Computed values

a free-standing (-101) film of 8 cation layers cut from monoclinic (P21/c) ZrO2, with 1 HCl taken up on each face per 35 Å² cell | r2SCAN+rVV10 (remark: not checked against measurements) | mean Cl–cation distance for Cl atoms bonded to 1 cation at the surface: 2.41 Å | average partial charge (Bader) on surface Cl attached to 1 cation: -0.67 e | mean cation–O bond length for 3-coordinate O at the surface: 2.11 Å | average Bader charge of 3-fold coordinated surface O: -1.31 e | ⟨dM–OH⟩ for surface μ_2-OH: 2.20 Å | average Bader charge per surface OH group with 2 cation neighbors: -0.68 e
a free-standing (100) film of 6 cation layers cut from monoclinic (P21/c) HfO2, with 1 HCl taken up on each face per 27 Å² cell | r2SCAN+rVV10 (remark: not checked against measurements) | mean Cl–cation distance for Cl atoms bonded to 1 cation at the surface: 2.44 Å | average partial charge (Bader) on surface Cl attached to 1 cation: -0.66 e | mean cation–O bond length for 2-coordinate O at the surface: 1.94 Å | average Bader charge of 2-fold coordinated surface O: -1.19 e | mean cation–O bond length for 4-coordinate O at the surface: 2.20 Å | average Bader charge of 4-fold coordinated surface O: -1.37 e
6-cation-layer unsupported (112) slab of anatase TiO2 (space group I41/amd), 1 O replaced by 2 Cl apiece on each surface per 29 Å² cell | r2SCAN+rVV10 (remark: not checked against measurements) | mean Cl–cation distance for Cl atoms bonded to 1 cation at the surface: 2.23 Å | average partial charge (Bader) on surface Cl attached to 1 cation: -0.52 e | mean cation–Cl bond length for 2-coordinate Cl at the surface: 2.42 Å | average Bader charge of 2-fold coordinated surface Cl: -0.58 e | mean cation–O bond length for 2-coordinate O at the surface: 1.79 Å | average Bader charge of 2-fold coordinated surface O: -0.98 e
unsupported (112) nanosheet comprising 8 cationic layers of t-Hf0.5Zr0.5O2 (P42/nmc), alternating Hf/Zr planes, 2 Cl substituting for each of 1 O per 37 Å² per side, indexed to a 3.6 × 3.6 × 5.2 Å cell | r2SCAN+rVV10 (remark: not checked against measurements; the film left that phase as it relaxed, and what it became depends on the search) | mean Cl–cation distance for Cl atoms bonded to 1 cation at the surface: 2.37 Å | average partial charge (Bader) on surface Cl attached to 1 cation: -0.63 e | mean cation–Cl bond length for 2-coordinate Cl at the surface: 2.71 Å | average Bader charge of 2-fold coordinated surface Cl: -0.69 e | mean cation–O bond length for 3-coordinate O at the surface: 2.09 Å | average Bader charge of 3-fold coordinated surface O: -1.29 e